Simulation summary

formula & space group & system & functional & remark & result \\
\hline
A15 Nb3Sb & - & (100) slab & r2SCAN & on (100), with the saddle 0.45 eV below the gas & DFT-r2SCAN reaction barrier for H2O dissociation starting from the free molecule and clean surface 0.00 eV \\
Mn2Ir3Pd2 & I4/mmm & (001) slab & r2SCAN & on (001), next to Pd & DFT-r2SCAN reaction barrier for H2O dissociation starting from the free molecule and clean surface 0.87 eV; activation barrier E_a for H2O(ads) dissociation calculated with the r2SCAN functional 1.18 eV; DFT-r2SCAN transition-state energy for bond cleavage in H2O 0.87 eV; r²SCAN co-adsorption energy of adjacent H2O fragments 0.20 eV \\
Co2VN3 & Imm2 & (031) slab & r2SCAN & on the Co2V side of (031), with the saddle 0.54 eV below the gas & DFT-r2SCAN reaction barrier for H2O dissociation starting from the free molecule and clean surface 0.00 eV \\
Ni2Cu & Pmmn & (001) surface & r2SCAN & on (001), O next to Cu, H to Cu and Ni & DFT-r2SCAN reaction barrier for H2O dissociation starting from the free molecule and clean surface 0.30 eV; activation barrier E_a for H2O(ads) dissociation calculated with the r2SCAN functional 0.77 eV; DFT-r2SCAN transition-state energy for bond cleavage in H2O 0.3 eV; r²SCAN co-adsorption energy of adjacent H2O fragments -0.62 eV \\
Ta7Nb2Au4C6 & P2/m & (001) slab & r2SCAN & on (001), next to Au & DFT-r2SCAN reaction barrier for H2O dissociation starting from the free molecule and clean surface 1.23 eV; activation barrier E_a for H2O(ads) dissociation calculated with the r2SCAN functional 1.51 eV; DFT-r2SCAN transition-state energy for bond cleavage in H2O 1.23 eV; r²SCAN co-adsorption energy of adjacent H2O fragments 0.46 eV \\
Ti2AuC & P-3m1 & (0001) slab & r2SCAN & on (0001), next to Au & DFT-r2SCAN reaction barrier for H2O dissociation starting from the free molecule and clean surface 1.48 eV; activation barrier E_a for H2O(ads) dissociation calculated with the r2SCAN functional 1.74 eV; DFT-r2SCAN transition-state energy for bond cleavage in H2O 1.48 eV \\
Ta2NbC2S & P63/mmc & (0001) slab & r2SCAN & on (0001), with the saddle 0.57 eV below the gas & DFT-r2SCAN reaction barrier for H2O dissociation starting from the free molecule and clean surface 0.00 eV \\
BaCa2Ru2O7 & P42/mnm & (001) slab & r2SCAN & on (001), with the saddle 1.04 eV below the gas & DFT-r2SCAN reaction barrier for H2O dissociation starting from the free molecule and clean surface 0.00 eV \\
Nb2GeB2 & Pmmn & (001) slab & r2SCAN & on (001), next to Ge & DFT-r2SCAN reaction barrier for H2O dissociation starting from the free molecule and clean surface 1.02 eV; activation barrier E_a for H2O(ads) dissociation calculated with the r2SCAN functional 1.14 eV; DFT-r2SCAN transition-state energy for bond cleavage in H2O 1.02 eV; r²SCAN co-adsorption energy of adjacent H2O fragments 0.18 eV \\
Na3SrBi4OSe7 & P1 & (010) slab & r2SCAN & on the second side of (010), with the saddle 0.42 eV below the gas & DFT-r2SCAN reaction barrier for H2O dissociation starting from the free molecule and clean surface 0.00 eV \\
Ti2GaSnC & R3m & (0001) surface & r2SCAN & on the Ga side of (0001), next to Ga & DFT-r2SCAN reaction barrier for H2O dissociation starting from the free molecule and clean surface 0.20 eV; activation barrier E_a for H2O(ads) dissociation calculated with the r2SCAN functional 0.66 eV; DFT-r2SCAN transition-state energy for bond cleavage in H2O 0.2 eV; r²SCAN co-adsorption energy of adjacent H2O fragments -0.71 eV \\
LiPt4Cu7 & P2/m & (21-2) slab & r2SCAN & on (21−2), O next to Cu and Li, H to Pt & DFT-r2SCAN reaction barrier for H2O dissociation starting from the free molecule and clean surface 0.02 eV; activation barrier E_a for H2O(ads) dissociation calculated with the r2SCAN functional 0.66 eV; DFT-r2SCAN transition-state energy for bond cleavage in H2O 0.02 eV \\
Ni3Be2 & I4/mmm & (001) slab & r2SCAN & on (001), nearest to Ni & DFT-r2SCAN reaction barrier for H2O dissociation starting from the free molecule and clean surface 0.00 eV; activation barrier E_a for H2O(ads) dissociation calculated with the r2SCAN functional 0.61 eV; DFT-r2SCAN transition-state energy for bond cleavage in H2O 0 eV; r²SCAN co-adsorption energy of adjacent H2O fragments -1.19 eV \\
Co3NiIr2 & Pm & (010) surface & r2SCAN & on the Co2Ir side of (010), O next to Co, H to Ir & DFT-r2SCAN reaction barrier for H2O dissociation starting from the free molecule and clean surface 0.32 eV; activation barrier E_a for H2O(ads) dissociation calculated with the r2SCAN functional 0.79 eV; DFT-r2SCAN transition-state energy for bond cleavage in H2O 0.32 eV \\
Ir2Au4Be3 & I4/mmm & (001) slab & r2SCAN & on (001), next to Au & DFT-r2SCAN reaction barrier for H2O dissociation starting from the free molecule and clean surface 1.45 eV; activation barrier E_a for H2O(ads) dissociation calculated with the r2SCAN functional 1.68 eV; DFT-r2SCAN transition-state energy for bond cleavage in H2O 1.45 eV; r²SCAN co-adsorption energy of adjacent H2O fragments 0.87 eV \\
ScPt6Zn & P4/mmm & (112) slab & r2SCAN & on (112), with the saddle 0.54 eV below the gas & DFT-r2SCAN reaction barrier for H2O dissociation starting from the free molecule and clean surface 0.00 eV \\
TaNi6Te2 & Cmmm & (010) slab & r2SCAN & on (010), next to Ni & DFT-r2SCAN reaction barrier for H2O dissociation starting from the free molecule and clean surface 1.24 eV; activation barrier E_a for H2O(ads) dissociation calculated with the r2SCAN functional 1.62 eV; DFT-r2SCAN transition-state energy for bond cleavage in H2O 1.24 eV; r²SCAN co-adsorption energy of adjacent H2O fragments 1.14 eV \\
SrTa2O6 & Pnma & (010) surface & the study of a molecule's splitting in DFT (r²SCAN, on a path from the gas that only a learned potential relaxed) & on (010) & DFT-r2SCAN reaction barrier for H2O dissociation starting from the free molecule and clean surface 0.00 eV \\
BaSiN2 & Cmce & (010) surface & r2SCAN & on (010), with the saddle 0.84 eV below the gas & DFT-r2SCAN reaction barrier for H2O dissociation starting from the free molecule and clean surface 0.00 eV \\
TaNbBC & Cmcm & (010) slab & r2SCAN & on the Nb side of (010), with the saddle 0.84 eV below the gas & DFT-r2SCAN reaction barrier for H2O dissociation starting from the free molecule and clean surface 0.00 eV \\
MgZr3N4 & I4/mmm & (100) surface & r2SCAN & on (100), with the saddle 0.53 eV below the gas & DFT-r2SCAN reaction barrier for H2O dissociation starting from the free molecule and clean surface 0.00 eV \\
nickel nitride & Cmmm & (010) slab & r2SCAN & on (010), O next to Ni, H to N & DFT-r2SCAN reaction barrier for H2O dissociation starting from the free molecule and clean surface 0.57 eV; activation barrier E_a for H2O(ads) dissociation calculated with the r2SCAN functional 0.89 eV; DFT-r2SCAN transition-state energy for bond cleavage in H2O 0.57 eV; r²SCAN co-adsorption energy of adjacent H2O fragments 0.47 eV \\
Fe3Si & Fm-3m & (110) surface & r2SCAN & on (110), next to Fe & DFT-r2SCAN reaction barrier for H2O dissociation starting from the free molecule and clean surface 0.12 eV; activation barrier E_a for H2O(ads) dissociation calculated with the r2SCAN functional 0.60 eV; DFT-r2SCAN transition-state energy for bond cleavage in H2O 0.12 eV; r²SCAN co-adsorption energy of adjacent H2O fragments -1.06 eV \\
Ti2TaNbAu2N2 & P21/m & (001) slab & r2SCAN & on (001), next to Au & DFT-r2SCAN reaction barrier for H2O dissociation starting from the free molecule and clean surface 1.23 eV; activation barrier E_a for H2O(ads) dissociation calculated with the r2SCAN functional 1.53 eV; DFT-r2SCAN transition-state energy for bond cleavage in H2O 1.23 eV; r²SCAN co-adsorption energy of adjacent H2O fragments 0.71 eV \\